Simulation summary

MACE-MPA-0 (machine-learned potential) predicts that Eu substituting for La in La2Zr2O7 (space group Fd-3m) (1 in 8) has a ΔE_sub of 1.73 eV. r2SCAN+D3(BJ) gives O on the N site (site 5 of 6) in HfN6NbZr4 (space group P3m1) (1 out of 18) a ΔE_sub of -1.36 eV. PET-OMat-S (machine-learned potential) predicts that P substituting for N (next to 5 Ta) in Ta5MoN6 (space group P31m) (1 in 18) has a ΔE_sub of 4.03 eV. GGA-PBEsol gives Mo on the Sc site (15-fold site) in Sc5Si3 (space group P6_3/mcm) (1 out of 20) a ΔE_sub of 1.22 eV. MACE-MPA-0 (machine-learned potential) gives Cr substituting for Mn in SrMnNiAs2 (space group I-4m2) (1 in 5) a ΔE_sub of 0.20 eV. SevenNet-l3i5 (machine-learned potential) gives S on the O site in CaO6TeZr (space group P312) (1 out of 18) a ΔE_sub of 2.74 eV. GGA-PBEsol predicts that Cu on the Au site in Ag3Au (space group I4/mmm) (1 out of 8) has a ΔE_sub of 0.53 eV. PET-OMat-S (machine-learned potential) predicts that Zn on the Co site (site 1 of 2) in Co3Mn4Ru (space group Pmmm) (1 out of 12) has a ΔE_sub of 0.23 eV. r2SCAN-L gives Nb on the Ti site (site 1 of 5) in AlTi (space group P3m1) (1 out of 20) (remark: doubtful: it includes the strain energy of another functional's geometry) a ΔE_sub of 0.23 eV. r²SCAN gives Ge on the Ga site in Co5FeGa2 (space group I4/mmm) (1 out of 8) a ΔE_sub of 0.47 eV. HSE gives Ga on the Ge site in B2BaGeO6 (space group R-3) (1 out of 7) (remark: doubtful: it includes the strain energy of another functional's geometry) a ΔE_sub of 2.33 eV. r2SCAN+D3(BJ) predicts that Sb substituting for W in TaWS2Se2 (space group P3m1) (1 in 4) has a ΔE_sub of 4.16 eV. GGA-PBEsol gives F on the O site in AuOP2Y2 (space group C2/m) (1 out of 6) a ΔE_sub of 0.20 eV. LDA gives Te on the Br site in BrCl2Rb (space group P6_3/mmc) (1 out of 8) (remark: doubtful: it includes the strain energy of another functional's geometry) a ΔE_sub of 1.35 eV. HSE06+D3(BJ) predicts that I on the S site in SSeW (space group P-6m2) (1 out of 8) (remark: doubtful: it includes the strain energy of another functional's geometry) has a ΔE_sub of 2.61 eV. r²SCAN gives Ta on the Zr site in YZn9Zr2 (space group C2/m) (1 out of 6) a ΔE_sub of 0.88 eV. PET-MAD-S 1.6 (machine-learned potential) gives Cl substituting for Se (site 2 of 2) in La4SbSe3 (space group Pmmm) (1 in 12) a ΔE_sub of 0.87 eV. GGA-PBEsol gives Ag on the Co site (next to 8 Fe and 4 Pt) in Co3Fe6Ni3Pt4 (space group Cmmm) (1 out of 6) a ΔE_sub of 0.83 eV. PBEsol+D3(BJ) gives As on the N site (site 3 of 3) in Al2Ga4N5P (space group R3) (1 out of 10) (remark: doubtful: it includes the strain energy of another functional's geometry) a ΔE_sub of 2.60 eV. r²SCAN predicts that Si on the As site in As2CaTa (space group R-3m) (1 out of 14) has a ΔE_sub of 1.37 eV. GGA-PBEsol predicts that Cl substituting for S (site 7 of 10) in Ta3S5 (space group P1) (1 in 20) has a ΔE_sub of 0.44 eV. BEEF-vdW gives Ga on the Zn site in La2N2Zn (space group I4/mmm) (1 out of 5) a ΔE_sub of -0.45 eV. HSE gives S on the O site in OPScSr (space group Pmc2_1) (1 out of 8) a ΔE_sub of 2.81 eV. GGA-PBEsol gives As on the P site in GaInPSb (space group I2_12_12_1) (1 out of 8) a ΔE_sub of 0.07 eV. PET-MAD-S 1.6 (machine-learned potential) predicts that Si substituting for In in chalcopyrite AgInSe2 (space group I-42d) (1 in 10) has a ΔE_sub of 0.99 eV. r2SCAN+rVV10+SOC predicts that Pt substituting for Au (site 2 of 3) in YPd4Au3 (space group Pmma) (1 in 12) (remark: doubtful: it includes the strain energy of another functional's geometry) has a ΔE_sub of 0.10 eV. r2SCAN+D3(BJ) predicts that Ga substituting for Sn in Hf3Sn2S2Se8 (space group P-3m1) (1 in 6) has a ΔE_sub of 0.73 eV. GGA-PBEsol gives Sb on the Se site in CdSeTe5Zn5 (space group P3m1) (1 out of 4) a ΔE_sub of 2.10 eV. GGA-PBEsol gives La on the Sr site in Ag2Si2Sr (space group I4/mmm) (1 out of 5) a ΔE_sub of -0.87 eV. GGA-PBEsol gives Ba on the Fr site in Fr2Pd3Te4 (space group Fmmm) (1 out of 8) a ΔE_sub of -0.49 eV. LDA predicts that As on the Bi site in BiBrCa4Te2 (space group I4/mmm) (1 out of 5) (remark: doubtful: it includes the strain energy of another functional's geometry) has a ΔE_sub of -0.96 eV. PET-OMat-S (machine-learned potential) predicts that Co on the Si site (site 1 of 3) in Si3Ta5 (space group Fmmm) (1 out of 12) has a ΔE_sub of 1.43 eV.